First-principles data

PBEsol ΔSCF on r2SCAN+rVV10 geometries run on bare Co(0001), N atom (in C6H18N3Ti; bonded to 2 C and Ti; one of 2 alike) of the adsorbed product of the step Ti(NMe2)4 → Ti(NMe2)3* + NMe2*, coverage 1.19 per nm² (remark: its lab check passed, but had no case like this; the product may have lower forms; the hole is probably overscreened in this small cell) finished: core-level N 1s binding energy (from the Fermi level, calibrated to one measured line) = 398.00 eV
PBEsol ΔSCF on r2SCAN+rVV10 geometries run on a-SiO2 with CH3 bonded to surface Si at 4.1 groups/nm², N atom (in NH; bonded to H, and to C and Si of the surface) of reacted atomic N (turned into CH3N (with CH3 from the slab, on Si)), coverage = 0.69/nm2 (remark: its lab check passed, but had no case like this; one small patch, and a learned potential made the glass; other products may be lower) finished: core-level N 1s binding energy (from the vacuum level of the adsorbate-free surface, calibrated to one measured line) = 404.28 eV
r2SCAN ΔSCF on r2SCAN+rVV10 geometries run on wurtzite ZnO(10-10) hydroxylated to 3.0 terminal and 3.0 bridging OH plus 3.0 adsorbed H2O per nm², N atom (in C4H13N2Si; bonded to 2 C and Si; accepting an H bond from O) of the adsorbed product of the step O-H* + SiH(NMe2)3 → O-SiH(NMe2)2* + HNMe2, coverage = 0.75/nm2 (remark: its lab check passed, but had no case like this; the product may have lower forms) finished: core-level N 1s binding energy (from the vacuum level of the adsorbate-free surface, calibrated to one measured line) = 403.60 eV
HSE06 ΔSCF on r2SCAN+rVV10 geometries run on hydroxylated monoclinic ZrO2(-111), with 4.5 bridging OH per nm², N atom (bonded to 3 C, and to Zr of the surface) of intact adsorbed NMe3, coverage 0.75 per nm² (remark: its lab check passed, but had no case like this) finished: core-level N 1s binding energy (from the vacuum level of the adsorbate-free surface, calibrated to one measured line) = 404.56 eV
r2SCAN ΔSCF on r2SCAN+rVV10 geometries run on uncovered (100) face of Si0.5Ge0.5, reconstructed into asymmetric dimers with primitive (2×2) periodicity, N atom (bonded to 2 C and Si, and to Si of the surface) of intact adsorbed SiMe2(NMe2)2, coverage = 0.82/nm2 (remark: its lab check passed, but had no case like this; one random arrangement of the alloy; at best metastable, as a reacted form is lower) finished: core-level N 1s binding energy (from the vacuum level of the adsorbate-free surface, calibrated to one measured line) = 405.15 eV
r2SCAN ΔSCF on r2SCAN+rVV10 geometries run on bare AlN(10-10), N atom (bonded to 2 C and Hf) of intact adsorbed Hf(NMe2)4, coverage 0.59 per nm² (remark: its lab check passed, but had no case like this; partly dissociated, with a bond stretched by over 18%) finished: core-level N 1s binding energy (from the vacuum level of the adsorbate-free surface, calibrated to one measured line) = 403.08 eV, core-level N 1s binding-energy shift (relative to the substrate's own line) = 1.97 eV, initial-state part of the N 1s shift (relative to the substrate's own line) = 1.46 eV, final-state (screening) part of the N 1s shift (relative to the substrate's own line) = 0.51 eV
r2SCAN ΔSCF on r2SCAN+rVV10 geometries run on (10-10)-oriented β-Si3N4 with surface concentrations of 4.5 × 10¹⁴ NH2/cm² and 4.5 × 10¹⁴ NH/cm², surface N atom (bonded to 2 H, and to O of the adsorbate; donating an H bond to N; 0.3 Å above the adsorbate-free surface's top heavy atom) beside reacted O2 (split into O (on Si) and H2NO (with NH2 from the slab, with no bond to the surface)), coverage = 0.76/nm2 (remark: its lab check passed, but had no case like this; other products may be lower; less sure, as electrons probably drifted into a level that the hole pulls down) finished: core-level N 1s binding energy (from the vacuum level of the adsorbate-free surface, calibrated to one measured line) = 405.48 eV, core-level N 1s binding-energy shift (relative to the substrate's own line) = 4.13 eV, final-state (screening) part of the N 1s shift (relative to the substrate's own line) = -0.30 eV
RPBE ΔSCF on r2SCAN+rVV10 geometries run on TiN(111) with NH adsorbed at 100% of the lattice positions that the next N atoms would occupy, surface N atom (bonded to 3 Ti, and to Ti of the adsorbate; 0.1 Å above the adsorbate-free surface's top heavy atom) beside the adsorbed product of the step N-TiCl3* + H → N-TiCl2* + HCl (earlier: TiCl4 binds at N-H and loses Cl as HCl), coverage = 1.08/nm2 (remark: its lab check passed, but had no case like this; an idealized termination; the product may have lower forms) finished: core-level N 1s binding energy (from the Fermi level, calibrated to one measured line) = 396.35 eV, core-level N 1s binding-energy shift (relative to the substrate's own line) = -0.86 eV
HSE06 ΔSCF on r2SCAN+rVV10 geometries run on clean (101) face of TiO2 in the anatase structure, N atom (in C4H12HfN2; bonded to 2 C and Hf, and to Ti of the surface) of the adsorbed product of the step Hf(NMe2)3* → Hf(NMe2)2* + NMe2* (earlier: Hf(NMe2)4 dissociates at its bond to NMe2), coverage = 0.86/nm2 (remark: its lab check passed, but had no case like this; the product may have lower forms) finished: core-level N 1s binding energy (from the vacuum level of the adsorbate-free surface, calibrated to one measured line) = 403.42 eV
r2SCAN ΔSCF on r2SCAN+rVV10 geometries run on bare InP(110), N atom (in N2, which has no bond to the surface; bonded to N; one of 2 alike) of reacted N2O (split into N2 (with no bond to the surface) and O (on P)), coverage 0.68 per nm² (remark: its lab check passed, but had no case like this; other products may be lower; less sure, as electrons probably drifted into a level that the hole pulls down; a charge-transfer final state, so the main line may lie higher) finished: core-level N 1s binding energy (from the vacuum level of the adsorbate-free surface, calibrated to one measured line) = 406.11 eV
r2SCAN ΔSCF on r2SCAN+rVV10 geometries run on bare Cu(111), N atom (bonded to H and 2 C, and to Cu of the surface) of intact adsorbed HNEtMe, coverage 1.14 per nm² (remark: its lab check passed, but had no case like this) finished: core-level N 1s binding energy (from the Fermi level, calibrated to one measured line) = 399.66 eV
r2SCAN ΔSCF on r2SCAN+rVV10 geometries run on (OH + H)/Si(100)-(2×1) (one pair per dimer, all OH on one side of the row), N atom (in C12H31MoN4; bonded to H, 2 C and Mo; donating an H bond to O) of reacted Mo(NtBu)2(NMe2)2 (turned into C12H31MoN4 (with H from the slab, on O)), coverage = 0.42/nm2 (remark: its lab check passed, but had no case like this; the surface is metastable, as it has a lower form; other products may be lower) finished: core-level N 1s binding energy (from the vacuum level of the adsorbate-free surface, calibrated to one measured line) = 404.39 eV